DFT results

r2SCAN meta-GGA gives KCuCl2 (space group R-3m) a volume of 35.3 Å³/atom.
HSE06+D3(BJ) predicts that HfZr3SSe7 (space group P3m1) has an average electron effective mass of 0.46 m_0.
HSE06 hybrid DFT gives RhSc$_{3}$S$_{6}$ (space group R$\bar{3}$) an average electron effective mass of 0.86 m_0.
EAM (force field) predicts that PtAu$_{3}$ (space group C2/m) (biaxial ε$_{∥}$ = -1.2%, (001) plane) has a volume of 17.3 Å³/atom.
DFT (PBEsol) predicts that KSnH (space group P2$_{1}$/m) (remark: without LO-TO splitting) has an ω$_{max}$(Γ) of 1462 1/cm.
r2SCAN meta-GGA gives YNi$_{2}$B$_{2}$ (space group C2/c) a density of states within about 0.2 eV of the Fermi energy of 0.433 states/eV per atom.
optPBE-vdW predicts that Ti4Zn (space group I4/mmm) has a density of states within about 0.4 eV of the Fermi energy of 1.283 states/eV per atom.
DFT (PBEsol) gives Sr$_{2}$Au$_{3}$Si (space group Pmm2) a density of states within about 0.4 eV of the Fermi energy of 0.457 states/eV per atom and a maximum zone-centre vibrational frequency of the computational cell of 324.4 1/cm.
MACE-MPA-0+D3(BJ) (machine-learned potential) predicts that Mg$_{3}$BeN$_{2}$O (space group P4/mmm) has a frequency of the lowest Γ-point optical mode (negative values denote imaginary frequencies) of 184.2 1/cm.
MACE-MPA-0 (machine-learned potential) predicts that MgZnCd5O7 (space group Cm) has a transverse elastic wave velocity in the polycrystal of 2.023 km/s and a Θ$_{D}$ (elastic) of 273.0 K.
SCAN+rVV10 predicts that NaLiS (space group P4$_{2}$/mmc) (remark: doubtful) has a m$_{h}$* (harmonic average over directions) of 0.963 m_0.
DFT (PBEsol) predicts that FeNi$_{3}$ (space group P4/mmm) (remark: not the ground state) has a magnetic moment of 0.08 μB per atom. Measurements on Fe0.25Ni0.75 (Pm-3m) find a saturation moment per atom of 1.22 μB (single crystal, 300 K, atomically ordered, volume magnetization).
PET-MAD-S 1.6 (machine-learned potential) gives MgCdZn$_{2}$Te$_{4}$ (space group R3m) a stiffness matrix element C44 of 14.82 GPa, a Poisson's ratio (Voigt–Reuss–Hill average) of 0.310, a polycrystalline longitudinal sound velocity of 3.544 km/s, a transverse elastic wave velocity in the polycrystal of 1.858 km/s and a Θ$_{D}$ (elastic) of 196.2 K.
DSH predicts that CsClF$_{2}$ (space group Pnnm) has a calculated band gap E$_{g}$ of 9.40 eV.
r2SCAN meta-GGA predicts that ScBr$_{2}$I (space group Cmcm) has a modulus of rigidity (Hill average) of 7.28 GPa, a Hill Young's modulus E$_{H}$ of 17.94 GPa, a Poisson's ratio (Voigt–Reuss–Hill average) of 0.233, a polycrystalline longitudinal sound velocity of 2.276 km/s and a transverse elastic wave velocity in the polycrystal of 1.343 km/s.
r2SCAN meta-GGA gives Mg2GeS4 (space group I-42m) a mass density of 2.459 g/cm^3, a mean nearest-neighbour (NN) spacing of 2.285 Å, a unit-cell edge length a of 5.933 Å, a lattice constant c of 9.572 Å and an average Mg-site bond length (4 nearest neighbors) of 2.458 Å.